First-principles data

Formula  Symmetry  Case  Method  Remark  Result
YB  Cmcm  -  DFT (r2SCAN)  -  cell volume per atom 18.3 Å³ per atom
Ca₄HfSi₄O₁₄·5H₂O  P1  -  r²SCAN+rVV10  -  shear modulus of elasticity 47 GPa; elastic modulus (E) 119 GPa
TiFe₂As  I4/mmm  -  DFT (r2SCAN)  -  max. atomic moment 1.45 Bohr magnetons; magnetisation μ_0M 0.00 T; magnitude of the spin polarization at the Fermi level 0.00 %
CoNi₂B  Pnma  -  DFT (PBEsol)  -  max. atomic moment 0.98 Bohr magnetons; magnetisation μ_0M 0.45 T; magnitude of the spin polarization at the Fermi level 57 %; FM stabilisation energy against the most favourable competing order 27 meV per magnetic atom
(102)-oriented CuFe₂O₂F₄ surface  P4₂/mnm  -  r²SCAN+rVV10  -  surface energy per unit area 1.03 J/m^2
La3Mn2N6  I4/mmm  -  DFT (PBEsol)  -  max. atomic moment 1.63 Bohr magnetons; magnetisation μ_0M 0.00 T; magnitude of the spin polarization at the Fermi level 0.00 %; FM stabilisation energy against the most favourable competing order -15 meV per magnetic atom
ZrNiCu₂  Pmc2₁  -  DFT (r2SCAN)  -  crystallographic density D_x 8.32 g/cm^3; formation energy ΔE_cp relative to the most competing phases 43 meV/atom; cohesive energy 4.77 eV/atom; electronic DOS g(E_F) 0.53 per eV per atom
ThMn₃Al₂  P6/mmm  -  DFT (r2SCAN)  -  cell volume per atom 18.3 Å³ per atom
CaZrO  P4/nmm  -  DFT (r2SCAN)  -  cell volume per atom 17.0 Å³ per atom
(101)-oriented LiMn₆O₁₂ surface  P2/m  -  DFT (r2SCAN)  -  surface energy per unit area 0.75 J/m^2
Cu₄Mn₃FeIn₈O₂₀  Pmm2  -  DFT (r2SCAN)  -  departure from collinearity between the closest mutually rotated neighbouring moments in the spiral 81 deg
LaHfFe₂  I4/mmm  -  DFT (r2SCAN)  -  magnetic moment 1.06 μB per atom
TiNbFe₂  Fm3̄m  -  DFT (PBEsol)  -  E_f -0.24 eV/atom
Fe₂Ti₈O₁₉  C2/m  -  r²SCAN+U  -  E_f -3.01 eV/atom
Ba₃Ru₂P₄  P4₁2₁2  -  DFT (r2SCAN)  -  magnetic moment 0.00 μB per atom
Sb2O2(C2O4)  P-1  no spin  r²SCAN+rVV10  -  calculated direct band gap 2.58 eV
LiCa₂CuSeS₂  R3̄m  -  DFT (r2SCAN)  -  E_f -1.72 eV/atom
Sr₂NiRh₂  P3̄m1  -  DFT (r2SCAN)  the magnetic order is undecided  magnetic moment 0.00 μB per atom
orthorhombic perovskite LaYO₃  -  -  DFT (r2SCAN)  -  shear modulus of elasticity 65 GPa; elastic modulus (E) 170 GPa
Pb₄ZrTi₃O₁₂  I4mm  -  r²SCAN+rVV10  -  cell volume per atom 13.1 Å³ per atom
BaMgVF₆  P2/m  -  r²SCAN+U  -  E_f -3.62 eV/atom
NiPtS2  Pm  -  r²SCAN+rVV10  -  max. atomic moment 1.20 Bohr magnetons; magnetisation μ_0M 0.01 T; magnitude of the spin polarization at the Fermi level 20 %
Cs₈In₆Si₇O₂₆  P1  -  r²SCANh  -  calculated band gap 2.97 eV
ZnAl₂SiN₄  Imma  -  DFT (r2SCAN)  -  magnetic moment 0.00 μB per atom
(101̄4)-oriented MgThN₂ surface  R3̄m  -  DFT (r2SCAN)  -  ionization energy 3.08 eV
SnNb₂O₅  Pmmm  -  r²SCAN+rVV10  -  crystallographic density D_x 6.88 g/cm^3; formation energy ΔE_cp relative to the most competing phases 294 meV/atom; cohesive energy 6.18 eV/atom; electronic DOS g(E_F) 0.16 per eV per atom
Ba2CuCoN2  P21/c  -  DFT (r2SCAN)  -  E_f -0.52 eV/atom
(110)-oriented Ti₄MoNi₃ surface  P4/mmm  spin polarization neglected  DFT (r2SCAN)  -  surface energy per unit area 2.11 J/m^2
NiW₂O₆  Immm  -  r²SCAN+U  -  cell volume per atom 11.7 Å³ per atom
Cm6NiSbAs  P-6  -  DFT (r2SCAN)  -  cell volume per atom 26.9 Å³ per atom
Y₃MnC₄  Immm  double counting: fixed, bands: pbesol, kelvin: 600  PBEsol+DMFT at 600 K with a fixed double counting, paramagnetic  -  PM-state E_gap (DMFT) 0.0 eV; largest long-time local moment (z component, paramagnetic DMFT) 2.37 Bohr magnetons; max. local √⟨m_z²⟩ (DMFT) 2.88 Bohr magnetons
Ti₂O₃(SO₄)  C2  -  r²SCAN+rVV10  -  calculated direct band gap 2.96 eV